When Ti substituting for Ir at the Σ5 (310)[001] symmetric tilt grain boundary in CsCl-type IrAl (substituting for Ir 1.3 Å from the boundary plane, one solute atom per 0.85 nm²) is calculated with r²SCAN (remark: not checked against measurements), the segregation energy from a substitutional site in bulk IrAl (negative if bound) is -0.98 eV.